First-principles data

compound & symmetry & case & method & result \\
\hline
ZrTiN2 & C2/m & - & r2SCAN & formation enthalpy -1.93 eV per atom \\
CaO$_{6}$SrTa$_{2}$ & Imm2 & -3.6% biaxial (001) strain at constant perpendicular cell length & PET-OMAD-S (machine-learned potential) & E(ε) − E(0) 39.71 meV per atom; mean in-plane stress (negative in compression) -15.14 GPa \\